DFT results

crystal & symmetry & system & theory & result \\
\hline
trigonal NaLiZnTe$_2$ & P3m1, no. 156 & - & PET-MAD-S 1.6 (machine-learned potential) & volume 26.0 Å^3/atom \\
CuCdHgAlSe4 & I-4 & - & MACE-MPA-0 (machine-learned potential) & ΔE$_f$ -0.53 eV/atom \\
rhombohedral MgNi$_4$P$_2$ & R$\bar{3}$m, no. 166 & (11$\bar{2}$0) face, 9.4 Å film & r2SCAN & mean NN distance 2.282 Å; extent of the slab's atomic coordinates along the surface normal 7.852 Å; separation of the closest pair of atoms 2.187 Å \\
orthorhombic HfTiVSi$_2$Ge & Pmmn, no. 59 & - & r2SCAN & volume 15.3 Å^3/atom \\
monoclinic LaRuPbSi & P2$_1$/m, no. 11 & - & r2SCAN & volume 22.4 Å^3/atom \\
AgSb & P21/m & - & PBEsol & a 3.981 Å; lattice parameter b 4.209 Å; lattice parameter c 5.570 Å; D$_{calc}$ 8.732 g/cc; mean NN distance 2.820 Å; average distance between Ag and its 9 nearest neighbours 2.940 Å \\
tetragonal Au$_5$Ag & P4/mmm, no. 123 & neutral Ag vacancy defect (VAg), 24-atom cell & r2SCAN & DOS within ~0.4 eV of E$_F$ 0.287 states/eV per atom \\
tetragonal Rh$_4$CoGa$_5$ & P4/mmm, no. 123 & (110) face, 8.4 Å film & PBEsol & mean NN distance 2.504 Å; extent of the slab's atomic coordinates along the surface normal 6.609 Å; separation of the closest pair of atoms 2.368 Å \\